DFT results

Calculations on a V_Al-H_i pair in wurtzite AlN [#186] (charge 0, spin 1, about Cs symmetry, nucleus: Al with 4 N at 1.83 to 1.92 Å, 3.15 Å from the atom with the most spin, mean of 2 alike) with DD-PBE0 on HSE06 geometries yield a quadrupole coupling eQVzz/h of ²⁷Al of -6.14 MHz and a net spin on the atom (in its Voronoi cell) of -0.003 electrons.
With DD-PBE0 on HSE06 geometries, we obtain for the V_Al defect in θ-Al2O3 [#12] (charge -1, spin 1, on the Al site with 4 O at a mean 1.77 Å, about C2h symmetry, nucleus: Al with 4 O at 1.74 to 1.81 Å, 3.36 Å from the atom with the most spin, mean of 4 alike) a quadrupole coupling eQVzz/h of ²⁷Al of 7.73 MHz and a net spin on the atom (in its Voronoi cell) of 0.000 electrons.